Calculated properties

r²SCAN run on antipolar orthorhombic (Pbca) ZrO2 co-doped with 6.25 cat.% Y and 6.25 cat.% Nb, ε_xx = ε_yy = +2% referred to the polar phase's (001) plane, this phase's own lowest-energy orientation, one SQS realization, Zr28Y2Nb2O64 (remark: not checked against measurements) finished: shortest edge length of the pseudo-cubic unit cell = 4.971 Å, middle pseudocubic lattice parameter = 5.182 Å, longest cell edge in the pseudocubic setting = 5.398 Å
RPBE run on one Mo atom adsorbed on two W monolayers grown pseudomorphically on Ru(0001) (remark: not checked against measurements; probably depends on the cell's size; the added element's arrangement is assumed) finished: hopping diffusion barrier E_hop along the lowest-barrier direction = 0.187 eV, activation energy for adatom hopping in the second easiest direction = 0.203 eV
r2SCAN on r2SCAN+rVV10 geometries run on hydrogenated amorphous carbon (a-C:H) with 36% H (modelled as C96H54), reaction C=C + NH3 → C(NH2)-CH of one molecule with one C=C bond, at one 1.34 Å bond picked as typical, with the attacked C bonded to 1 H and 2 C, and the double bond's other C to 3 C at angles of 117° and 126° to the bond (remark: the same calculation in r2SCAN+rVV10 missed its lab check on reaction energies; the glass is a bond-switching model) finished: Δ_rE relative to the infinitely separated molecule and glass, negative if exoergic = 1.57 eV
G0W0@ωB97X-D3(BJ)//ωB97X-D3(BJ) run on gaseous SiOCl(OH), name: chloro(hydroxo)oxosilicon (remark: not checked against measurements) finished: ionisation energy of occupied level 8, counted from the highest, degenerate levels grouped = 20.2 eV, ionisation energy of occupied level 9, counted from the highest, degenerate levels grouped = 26.7 eV, ionisation energy of occupied level 10, counted from the highest, degenerate levels grouped = 28.9 eV, ionisation energy of occupied level 11, counted from the highest, degenerate levels grouped = 33.2 eV
DD-PBE0 run on interstitial H in amorphous In-Ga-Sn-Zn oxide (In:Ga:Sn:Zn = 2:1:1:2) (remark: a learned potential made the glass; not checked against measurements) finished: standard deviation over sites of the lowest single-hop barrier for proton transfer to another O, charge +1 = 0.25 eV
HSE06 + one-dimensional multiphonon theory run on wurtzite GaN (space group P63mc), Al on Ga's site next to interstitial H, net spin 1 μB at charge 0 and 0 μB at charge -1 (remark: one charge is never the lowest (negative U); the pair isn't bound at some charges; such values missed their lab check badly, and real capture can be far faster) finished: σ_n(T = 300 K) for direct multiphonon capture of an electron at a defect of charge 0 = 4.8e-14 cm², σ_n(T = 150 K) for direct multiphonon capture of an electron at a defect of charge 0 = 6.9e-14 cm², σ_n(T = 450 K) for direct multiphonon capture of an electron at a defect of charge 0 = 3.7e-14 cm², direct multiphonon electron capture coefficient at 300 K for the defect in charge state 0 = 1.2e-06 cm³/s, apparent activation energy for thermally activated electron capture, from σ_n(T) near 300 K, capture at charge 0 = -0.01 eV
HSE06 on r2SCAN geometries run on amorphous Ga-Zn oxide (Ga:Zn = 2:1), O atom (neighbours Ga at 1.83 Å (which has 5 O), Ga at 1.92 Å (4 O), Zn at 1.99 Å (5 O); 2.48 Å from the defect) at interstitial H (charge -1; as H on metal; nearest metals Ga at 1.7 Å, Ga at 1.8 Å, Zn at 2.7 Å, Zn at 3.0 Å and Ga at 3.1 Å) (remark: such values missed their lab check; a learned potential made the glass; usually not the lowest form at this charge) finished: ¹⁷O quadrupole coupling C_Q (eQV_zz/h) = 4.84 MHz, EFG tensor asymmetry = 0.32
r2SCAN on r2SCAN+rVV10 geometries run on bare β-Ga2O3 (010) surface, surface O atom (bonded to 2 Ga, and to Si of the adsorbate; 0.9 Å above the adsorbate-free surface's top heavy atom) beside reacted SiHMe3 (split into C3H9Si (on O) and H (on Ga)), coverage 0.73 × 10¹⁴ cm⁻² (remark: the surface is metastable, as it has a lower form; other products may be lower) finished: ground-state Bader charge of O = -1.44 e, Bader charge of O with the core hole (hole charge included) = -0.87 e